| crystal | system | functional | remark | conduction band minimum below the vacuum level [eV] |
|---|---|---|---|---|
| GePb₃SSe₂Te | freestanding sheet | DFT-PBE | doubtful | 3.49 |